Au2GaSr (Pnma, orthorhombic), Au-197 Mossbauer data by DFT-r2SCAN => quadrupole splitting (Au) -3.18 mm/s, field gradient Vzz (Au) -27.9 ×10²¹ V/m², field gradient's asymmetry (Au) 0.69
AuClCs4H2 (P2/m, monoclinic), Au-197 Mossbauer data by r2SCAN+rVV10 => quadrupole splitting (Au) 0.22 mm/s, field gradient Vzz (Au) 2.01 ×10²¹ V/m², field gradient's asymmetry (Au) 0.48